Computed values

Compound & Case & Method & Remark & Longitudinal acoustic velocity along c (open circuit) [km/s] \\
\hline
wurtzite Zn0.67Mg0.33O with Sc on 12.5% of the cation sites and compensating vacancies on 6.25% of the cation sites & stress-free, one quasi-random Zn23Mg16Sc6O48 cell & HSE06 & not checked against measurements & 5.93 \\